hexagonal UNiGa (#189) | r2SCAN | U 6d partial density of states at the Fermi level per eV per U atom: 0.25 | U 5f partial density of states at the Fermi level per eV per U atom: 0.89 | Ni 3d partial density of states at the Fermi level per eV per Ni atom: 0.18 | Ga 4s partial density of states at the Fermi level per eV per Ga atom: 0.010 | Ga 4p partial density of states at the Fermi level per eV per Ga atom: 0.13
orthorhombic Ba2AlBiSb (#59) | r2SCAN+rVV10 | net spin moment with SOC: 0.52 μB per formula unit